crystal & system & method & remark & log10 kr (s⁻¹, ZPE-corrected, T = 125 °C) & log10 kr (s⁻¹, ZPE-corrected, T = 400 °C) \\
\hline
vacant O site near the junction of HfO2 with the (001) surface of Si & 1.1 Å into the amorphous HfO2 from interface 1, the upper (001) face of Si against HfO2, total charge 0, reaction: the O vacancy + H2 → 2 H on its cations & r2SCAN + transition-state theory with a kT/h prefactor & one path at one site in one model; the bonds that change differ from those named; more than one step, with one saddle converged; not checked against measurements & 0.6 & 5.9 \\
SiO2 on (001) silicon (model 2) & Si dangling bond (backed by three Si, a centre of the Pb family) near the interface, 1.1 Å into the Si from interface 1, total charge +1, reaction: Si-H → bare Si + H in a nearby bond & HISS + transition-state theory with a kT/h prefactor & one path at one site in one model; the same calculation in HSE06 missed its lab check & 2.8 & 7.2 \\
SiO2 on pseudomorphic Si0.5Ge0.5(001) with the in-plane lattice constant of Si & Si dangling bond (backed by two Si and one Ge, a centre of the Pb family) near the interface, 0.9 Å into the Si0.5Ge0.5 from interface 1, total charge 0, reaction: Si• + H2O → Si-OH + H & RPBE + transition-state theory with a kT/h prefactor & one path at one site in one model; the bonds that change differ from those named; the released atom ends up bonded, not free; may include a change elsewhere in the stack; not checked against measurements & 0.9 & 6.0 \\
regular near-interface Si-N bond for nitrided SiO2 on polar-face 4H-SiC & 0.3 Å into the amorphous SiO2 from interface 1, the Si face, (0001), of 4H-SiC against nitrided SiO2, total charge 0, reaction: Si-N + HF → Si-F + H-N & HISS + transition-state theory with a kT/h prefactor & one path at one site in one model; an end point may not be fully relaxed; more than one step, with one saddle converged; not checked against measurements & 0.5 & 5.8 \\
Ge dangling bond backed by two Si and one Ge near the interface of SiO2 on relaxed Si0.75Ge0.25(001) & 1.4 Å into the Si0.75Ge0.25 from interface 1, total charge 0, reaction: Ge• + H2O → Ge-OH + H & HISS + transition-state theory with a kT/h prefactor & one path at one site in one model; the bonds that change differ from those named; the released atom ends up bonded, not free; more than one step, with one saddle converged; the products have a lower arrangement; not checked against measurements & -0.5 & 5.2 \\